Computed values

(010) brownmillerite-type Sr₂In₂O₅ surface; HSE06, as a correction to r2SCAN+rVV10 (remark: about 1.2 eV less on a face of like energy); ionisation energy by HSE06 6.22 eV; electron affinity by HSE06 3.90 eV
AgIn3P2Te2 (space group P-4m2), (001) surface; HSE06, as a correction to r2SCAN+rVV10; ionisation energy by HSE06 5.00 eV; electron affinity by HSE06 4.28 eV
(010) Ni₂Mn₃O₈ surface (space group #12); HSE06, as a correction to r2SCAN+U+rVV10; ionisation energy by HSE06 6.31 eV; electron affinity by HSE06 3.44 eV
(100) ScP₅ surface (space group #11), against: InP; HSE06, as a correction to r2SCAN+rVV10; ionisation energy by HSE06 5.47 eV; electron affinity by HSE06 4.77 eV
KTbS2 (space group R-3m), (10-14) surface; HSE06, as a correction to r2SCAN+rVV10 (remark: 4f levels left out); ionisation energy by HSE06 5.43 eV; electron affinity by HSE06 2.24 eV
(001) ZrGeTe₃ surface (space group #62); HSE06, as a correction to r2SCAN+rVV10; ionisation energy by HSE06 4.87 eV; electron affinity by HSE06 4.47 eV
(001) MgZrN₂ surface (space group #141), atoms: as cut; HSE06, as a correction to r2SCAN+rVV10; ionisation energy by HSE06 4.62 eV; electron affinity by HSE06 3.04 eV
(010) Cs₂CdTe₂ surface (space group #72); HSE06, as a correction to r2SCAN+rVV10; ionisation energy by HSE06 4.02 eV; electron affinity by HSE06 1.04 eV
(011) low-temperature monoclinic BiPO₄ surface; HSE06, as a correction to r2SCAN+rVV10 (remark: about 0.4 eV more on a face of like energy); ionisation energy by HSE06 8.56 eV; electron affinity by HSE06 at the most stable face 3.22 eV
(101̄0) RbLiPbF₆ surface (space group #163); HSE06, as a correction to r2SCAN+rVV10; ionisation energy by HSE06 10.07 eV; electron affinity by HSE06 at the most stable face 4.36 eV
CsZnScSe3 (space group Cmcm), (010) surface; HSE06, as a correction to r2SCAN+rVV10 (remark: about 2.0 eV more on a face of like energy); ionisation energy by HSE06 3.00 eV; electron affinity by HSE06 0.40 eV
Na2Cd(SO4)2 (space group C2/c), (001) surface; HSE06, as a correction to r2SCAN+rVV10; ionisation energy by HSE06 7.99 eV; electron affinity by HSE06 at the most stable face 1.88 eV